Computed values

| Compound | Space group | System | Method | Remark | Principal ¹¹⁹Sn hyperfine value (smallest in size) [MHz] | Principal ¹¹⁹Sn hyperfine value (middle in size) [MHz] | Principal ¹¹⁹Sn hyperfine value (largest in size) [MHz] |
|---|---|---|---|---|---|---|---|
| rutile SnO2 | P42/mnm | Al on Sn's site, charge +1, spin 1, about C1 symmetry, nucleus: Sn with 6 O at 2.03 to 2.23 Å, 2.23 Å from the atom with the most spin | DFT-HSE06 | the isotropic part lacks core polarization | 46.3 | 48.7 | 56.1 |